- cubic UZr3C4 [I4132]: DFT (r2SCAN) calculated band gap E_g 0.00 eV
- monoclinic KBa3Al5SiO12Te [P2]: hybrid DFT (HSE06) calculated band gap E_g 3.44 eV